r²SCAN + SOC gives siliceous ferrierite (SiO₂) (Immm, orthorhombic) a valence spin splitting of 0.00 meV, a valence spin splitting coefficient α of 0.00 eV Å, a conduction spin splitting of 0.00 meV and a conduction spin splitting coefficient α of 0.00 eV Å. r²SCAN predicts that SrPdCuSn₂ (I4̄m2, tetragonal) has a states at Fermi level with spin-orbit coupling of 0.45 per eV per atom. r²SCAN+rVV10 gives C₁₆H₁₃NO₅ (P1̄, triclinic) a field gradient Vzz (N) of -2.25 ×10²¹ V/m², a field gradient's asymmetry (N) of 0.11, a quadrupole coupling size (N) of 1.11 MHz and a highest NQR line (N) of 0.867 MHz. r²SCAN gives AsPO₅ (C2/c, monoclinic) an electron density of states mass of 0.80 m_e, an effective density of conduction states at 300 K of 1.8e+19 per cm³, a distance to the next conduction band of 2.18 eV, a hole mass of 3.8 m_e, a hole density of states mass of 4.7 m_e and an effective density of valence states at 300 K of 2.6e+20 per cm³.